When the reaction Ir(chd)* → Ir(cyclo[CH2CHCHCHCHCH])* + H* on Ir(111) (chd: 1,3-cyclohexadiene) is calculated with r²SCAN+rVV10//rev-vdW-DF2 (remark: this method puts whole depositions too far uphill), the reaction energy (each species adsorbed separately) is -0.14 eV. When the ligand transfer F* + SiCl2(CH3)2 → Cl* + SiFCl(CH3)2, which hands Cl to the added Zr atom (originally bonded to 6 F) on β-ZrF4(100) with one added ZrF4 unit (1.54 nm² cell) is calculated with transition-state theory on r²SCAN+rVV10 (remark: this method missed its lab check on barriers), the log10 of the rate of crossing the barrier in s⁻¹ (from the gas at 1 Torr, per free site, 150 °C) is -0.8, the log10 of the rate of crossing the barrier in s⁻¹ (from the gas at 1 Torr, per free site, 250 °C) is -0.7, the log10 of the rate of crossing the barrier in s⁻¹ (from the gas at 1 Torr, per free site, 350 °C) is -0.6, the log10 of the rate constant of crossing the barrier in s⁻¹ (from the adsorbed state, 150 °C) is 4.3, the log10 of the rate constant of crossing the barrier in s⁻¹ (from the adsorbed state, 250 °C) is 5.8 and the log10 of the rate constant of crossing the barrier in s⁻¹ (from the adsorbed state, 350 °C) is 6.7.